## In8Al, (100) film, t ≈ 10 Å, outermost In atoms replaced with Pb
GAM results
vacuum work function: 3.6 eV